First-principles data

| Compound | Symmetry | Functional | Reflectivity (450 nm) [%] | Reflectivity (550 nm) [%] | Reflectivity (633 nm) [%] | Reflectivity (650 nm) [%] |
|---|---|---|---|---|---|---|
| Y2CoIrB2N2 | P-4m2 | DFT (r2SCAN) | 34 | 36 | 41 | 41 |
| PtRhSc2 | #123 | DFT (r2SCAN) | 26 | 45 | 62 | 63 |
| ZrRu3B2 | P6/mmm | DFT (r2SCAN) | 50 | 53 | 45 | 44 |
| O9Re2Sr3 | #166 | DFT (r2SCAN) | 14 | 7 | 1 | 0.0 |